MgLaAu2Zn2 (11-20) surface [P-3m1], t_film = 6.7 Å by AM05 (remark: doubtful: it includes the strain energy of another functional's geometry) => surface energy 1.33 J/m2
Pt4Si (1 0 0) surface [P4/nmm], t_film = 3.9 Å by BLYP (remark: doubtful: it includes the strain energy of another functional's geometry) => surface energy 1.17 J/m2
MgZnSi2O6 (1 1 0) surface [C2/c], t_film = 12.9 Å by SevenNet-l3i5 (machine-learned potential) => surface energy 0.83 J/m2
TiHf2NbC4 [R3m], (11-20) surface, 8.0 Å film by BEEF-vdW (remark: doubtful: it includes the strain energy of another functional's geometry) => surface energy 3.46 J/m2
CaZnSn [F-43m], (110) surface, 11.7 Å film by HSE (remark: doubtful: it includes the strain energy of another functional's geometry) => surface energy 0.76 J/m2
HgZnS2 (11-20) surface [R3m], t_film = 7.9 Å by SevenNet-0 (machine-learned potential) => surface energy 0.21 J/m2
YbAuSb (10-10) surface [P63mc], t_film = 12.1 Å by GGA-PBEsol => surface energy 1.03 J/m2
Zr5TaZn4 (1 1 0) surface [P4/mmm], t_film = 7.1 Å by BEEF-vdW (remark: doubtful: it includes the strain energy of another functional's geometry) => surface energy 1.72 J/m2
Ta5Rh4Pt (1 0 1) surface [P4/mmm], t_film = 5.6 Å by GGA-PBEsol => surface energy 2.90 J/m2
Sn4SbAs2 (1 0 1) surface [I-42m], t_film = 15.7 Å by PET-OMat-S (machine-learned potential) => surface energy 0.36 J/m2
Ti3Cu (1 1 0) surface [P4/mmm], t_film = 8.1 Å by r²SCAN+rVV10 => surface energy 2.19 J/m2
MgHg3Te4 (11-20) surface [R3m], t_film = 4.6 Å by PET-OMAD-S (machine-learned potential) => surface energy 0.18 J/m2